Crystal; Symmetry; Theory; Remark; Result
CuLa₃N; P4/mbm; r2SCAN+rVV10; -; "field gradient Vzz (Cu) -3.48 ×10²¹ V/m²; field gradient's asymmetry (Cu) 0.38; quadrupole coupling size (Cu) 18.5 MHz; highest NQR line (Cu) 9.46 MHz; field gradient Vzz (N) -0.38 ×10²¹ V/m²; field gradient's asymmetry (N) 0.00"
TlRbB₂Br₈; R-3; r2SCAN+rVV10; -; "hole mass (in the ab plane) 5.7 m_e; hole mass (along c) 2.9 m_e"
Sn₇Cu₂Ba₃; Cmmm; DFT (r2SCAN); -; "electrons per atom (filled shells, Ba 5p) 6.0; band centre from the Fermi level (filled shells, Ba 5p) -13.53 eV; electrons per atom (filled shells, Cu 3d) 9.7; band centre from the Fermi level (filled shells, Cu 3d) -3.18 eV; electrons per atom (filled shells, Sn 5s) 1.7; band centre from the Fermi level (filled shells, Sn 5s) -6.96 eV"
GaSc₂Te; Cmcm; DFT (r2SCAN); metallic, and in good metals electrons carry most of the heat; "bulk over shear modulus 1.56; longitudinal sound speed 4.87 km/s; transverse sound speed 2.86 km/s; mean sound speed 3.17 km/s; Debye temperature 334 K; minimum lattice thermal conductivity 0.74 W/(m K)"
InAlO2; R-3m; DFT (r2SCAN); -; "permittivity at 633 nm (ε1) 8.6; permittivity at 633 nm (ε2) 6.4"
MnAgCl₃; R-3; r2SCAN+U; -; mean spins with what they induce (Mn) 5 μB
Li4MnTi3S8; R-3m; DFT (r2SCAN); -; "nearest neighbours (Ti–S) 2.47 Å; nearest neighbours (Mn–S) 2.52 Å; nearest neighbours (Li–S) 2.57 Å"
LiBaNpTe3; Cmcm; r2SCAN+rVV10; -; "mean Bader charge (Li) 0.87 e; mean Bader charge (Ba) 1.43 e; mean Bader charge (Np) 1.66 e; mean Bader charge (Te) -1.32 e"